DFT results

Formula  Space group  Method  Remark  Formation energy [eV per atom]
Al$_{3}$B$_{4}$N$_{7}$  R3m  rSCAN  doubtful: it includes the strain energy of another functional's geometry  -1.1
RuNi4Al5  P4/mmm  DFT (PBEsol)  -  -0.7